Computed values

B3LYP gives H6NaRuY [F-43m, no. 216] (-1.6% isotropic strain within the (111) plane) a calculated band-gap energy of 4.39 eV.
HSE06 predicts that ordered MgSe0.5Te0.5 [R-3m, no. 166] has a calculated band-gap energy of 1.17 eV.